First-principles data

compound & symmetry & theory & remark & mean electron mass [m_e] \\
\hline
La2SnCl2 & R-3m, #166 & optPBE-vdW & doubtful: the gap is so narrow that the bands may be inverted & 0.37 \\